DFT-r2SCAN run on Al₃RhSc₂ [P6₃/mmc] finished: magnetic moment = 0.06 μB/atom
r2SCAN+rVV10 run on Br₂OV [Imm2] finished: magnetic moment = 0.00 μB/atom
DFT-r2SCAN run on MnO₃V [Cmcm] finished: magnetic moment = 1.04 μB/atom
DFT-r2SCAN run on ThCr2Si2-type TlCo2Se2 [I4/mmm] finished: magnetic moment = 0.00 μB/atom